| crystal | case | theory | IAO-derived charge on the magnesium atom [e] | intrinsic atomic orbital charge on the 1-hydroxyethane-1,1-diphosphonate ligand [e] | average IAO charge per water ligand [e] | most positive IAO partial charge among the hydrogen atoms [e] |
|---|---|---|---|---|---|---|
| [Mg(C2H7O7P2)(H2O)4]⁺(aq) | octahedral, singlet, ligand bound by 2 phosphoryl O, protonated at alcohol O and phosphoryl O ×3; ligand, in any protonation state: 1-hydroxyethane-1,1-diphosphonate | ωB97M-V/SMD//B3LYP-D4 with no outer waters | 1.65 | -0.81 | 0.04 | 0.451 |